DFT results

transition-state theory on ωB97M-V//r2SCAN+rVV10 predicts that the reaction O-H* + Si(nPr)(OMe)3 → O-Si(OMe)3* + C3H8 (first ligand exchange) on amorphous SiO2 with 4.1 OH per nm² (1.45 nm² cell) (remark: r2SCAN+rVV10 missed its lab check on barriers; one patch of a glass that a learned potential made) has a log10 of the rate constant of crossing the barrier in s⁻¹ (from the adsorbed state, 100 °C) of -17.4, a log10 of the rate constant of crossing the barrier in s⁻¹ (from the adsorbed state, 200 °C) of -11.0, a log10 of the rate constant of crossing the barrier in s⁻¹ (from the adsorbed state, 300 °C) of -6.9 and a log10 of the rate constant of crossing the barrier in s⁻¹ (from the adsorbed state, 400 °C) of -4.0.